Within DFT-PBEsol, tetragonal Fe2Mn4GeSi (P-4m2, tetragonal) (-1.2% equibiaxial strain in (001)) (remark: doubtful) is found to have a magnetization M of 0.5 μ_B/atom. RuTi2O6 (P312) (-0.75% biaxial strain in the (0001) plane) was studied in DFT-PBEsol, where its magnetization M equals 0.2 μ_B/atom.